Calculated properties

With PBEsol, we obtain for Ag4GeSb3Te8 (R-3m) a bulk modulus B of 63 GPa.
Calculations on a 2D sheet of NbS2H (R3m) (4 layers) with LDA (remark: doubtful) yield an electron affinity (EA) of 4.58 eV.
Calculations on the (110) surface plane of Mg-Pd-Zn compound Mg3PdZn (C2/m) (8.7 Å film) with HSE06 yield an electron work function of 3.45 eV.
With PBEsol, we obtain for Ge4Se7O (P1) a formation enthalpy of -0.32 eV per atom.
Calculations on TiGe2O6 (C222) with PBEsol (remark: doubtful) yield a harmonic mean of the directional hole effective masses of 3.443 m_e.
With HSE06, we obtain for a neutral S-site vacancy (v_S) in V2CS (R-3m) (28-atom cell, from the pure elements) (remark: doubtful: it includes the strain energy of another functional's geometry) a defect formation energy of 2.03 eV.
With HSE06, we obtain for the (010) surface plane of Cs2PdS2 (cesium palladium sulfide) (Immm) (14.7 Å film) an electron affinity (EA) of 2.49 eV.
With r2SCAN, we obtain for Mo at the Cr position (MoCr) in Cr-Rh compound CrRh7 (Fm-3m) (1 in 4) a lattice parameter a of 7.602 Å, a mean dopant-site bond length (CN = 12) of 2.681 Å and a ΔV/V (per-atom volumes) of 0.480 %.
With HSE06, we obtain for the Fe-Ru-Zn compound Fe3RuZn12 (Amm2) (remark: not the ground state; doubtful: it includes the strain energy of another functional's geometry) a formation enthalpy of 0.01 eV per atom.
With r2SCAN, we obtain for ScAgTiSeS3 (C2/m) a S–neighbour distance averaged over the 4 closest atoms of 2.510 Å and a Se–neighbour distance averaged over the 4 closest atoms of 2.624 Å.
With LDA, we obtain for the V-Sn compound VSn2 (P6422) a magnetization M of 0.07 Bohr magnetons per atom.
Calculations on Bi at the Te position (BiTe) (4-fold site) in Sc4GeTe4 (C2/m) (1 in 24) with r2SCAN+SOC yield a DOS near EF (about ±0.4 eV) of 0.166 states/eV per atom.
Calculations on the (100) surface of Ta5Cr (C2/m) (9.7 Å film) with PBEsol yield a DOS near EF (about ±0.2 eV) of 1.168 states/eV per atom.
With PBEsol, we obtain for the (0001) surface plane of Bi2Se3 (dibismuth triselenide) (R-3c) (6.5 Å film) an E_surf of 0.34 J m-2.
Calculations on Mg2OS (Pmmn) with HSE06 yield a lattice parameter a of 3.526 Å, a b of 3.989 Å and a lattice parameter c of 7.852 Å.
Calculations on Ge at the As position (GeAs) in Cs2SrCdAs2 (cesium strontium cadmium arsenide) (P-4m2) (1 in 16) with PBEsol+D3(BJ) (remark: doubtful: it includes the strain energy of another functional's geometry) yield a substitutional energy of 1.80 eV.
With r2SCAN+SOC, we obtain for In at the Mg position (InMg) in MgAg2TeSe4 (Imma) (1 in 4) a DOS near EF (about ±0.4 eV) of 0.175 states/eV per atom.
With N12, we obtain for the (010) surface plane of Cr-Al compound Cr5Al (Cmmm) (12.1 Å film) (remark: doubtful) an electron work function of 4.47 eV.
With PBEsol, we obtain for a neutral Te antisite on the Ge site (TeGe) in Ba2GeTe2F2 (P-4m2) (28-atom cell, from the pure elements) a defect formation energy of 0.53 eV.
Calculations on the Ir-Rh compound IrRh3 (Pmmm) with PBEsol yield a volume of 13.6 Å³ per atom.
With r2SCAN+SOC, we obtain for a neutral Pt antisite on the Si site (PtSi) (5-fold site) in Ca2Pt4GaSi3 (calcium platinum gallium silicide) (P-4m2) (40-atom cell, from the pure elements) (remark: doubtful: it includes the strain energy of another functional's geometry) a defect formation energy of 1.28 eV.
With PBEsol, we obtain for the (11-20) surface plane of Ta2CN (P3m1) (4.8 Å film) a DOS near EF (about ±0.2 eV) of 0.395 states/eV per atom.
With r2SCAN, we obtain for the (001) surface plane of YPo (Fm-3m) (9.4 Å film) a mean nearest-neighbour distance of 3.060 Å, a film thickness (nucleus to nucleus) of 6.931 Å and a closest atom–atom distance of 2.921 Å.
With r2SCAN+rVV10, we obtain for a neutral S-site vacancy (VS) (site 1 of 6) in NbWS3Se (P3m1) (48-atom cell, from the pure elements) a defect formation energy of 3.95 eV.